DFT results

Calculations on F on O's site next to Y on Hf's site in HfO2 in Pca21 (charge +1, spin 1/2, on the O site with 3 Hf at a mean 2.10 Å, about C1 symmetry, nucleus: Hf with 7 O at 2.04 to 2.22 Å, 2.17 Å from the atom with the most spin) with r²SCAN on HSE06 geometries (remark: the electron may be partly the host's own; the isotropic part lacks core polarization) yield an isotropic ¹⁷⁷Hf hyperfine coupling a of -18.9 MHz and an axial ¹⁷⁷Hf hyperfine coupling b (A∥ = a + 2b) of 0.59 MHz.